Compound  Space group  Theory  Result
CoNi8  I4/mmm  DFT (r2SCAN)  net magnetic moment μ 0.87 μ_B/atom
LaScHfO5  C2/m, no. 12  DFT (r2SCAN)  mass density 6.77 g/cc; energy relative to competing phases 180 meV per atom; crystal binding energy relative to isolated atoms 7.24 eV/atom